When Cu₃In₂Pd₄ (C2/m, #12) is calculated with mBEEF, the calculated band gap E_g is 0.00 eV. We ran DFT (LDA) on the (110) surface of Hf2Zn2Ga (Cmmm) (8.0 Å film) and found that its calculated band gap E_g is 0.00 eV.